Simulation summary

Formula	Method	Remark	Result
gas-phase protolysis of the molybdenum complex Mo(N(CH$_{3}$)$_{2}$)4 by N$_{2}$H$_{4}$ to give Mo(N(CH$_{3}$)$_{2}$)3(NH$_{2}$NH) + HN(CH$_{3}$)$_{2}$	PBE0-D3(BJ)//ωB97X-D3(BJ)	the same calculation in ωB97M-V missed its lab check on activation energies	enthalpic barrier at 298 K from infinitely separated reactants along the singlet reaction path 40.7 kJ/mol
metathesis reaction TaH(CH$_{3}$)$_{2}$Cl$_{2}$ + SiH$_{4}$ → TaH$_{2}$(CH$_{3}$)Cl$_{2}$ + SiH$_{3}$CH$_{3}$ in the gas phase	PW6B95-D3(BJ)//ωB97X-D3(BJ)	not checked against measurements	enthalpic barrier at 298 K from infinitely separated reactants along the singlet reaction path 79.0 kJ/mol
vapor-phase H$_{2}$S addition to RuOF$_{4}$ producing Ru(OH)(SH)F$_{4}$	PW6B95-D3(BJ)//ωB97X-D3(BJ)	not checked against measurements; spin-contaminated; a far lower saddle may exist	TS enthalpy relative to isolated reactants (triplet surface, T = 298 K) 78.6 kJ/mol
protolytic elimination of HF from RuF5 + HI to form RuF4I in the gas phase	PW6B95-D3(BJ)//ωB97X-D3(BJ)	the same calculation in ωB97M-V missed its lab check on activation energies	ΔH‡ for the quartet channel at T = 298 K referenced to the isolated reactants -56.7 kJ/mol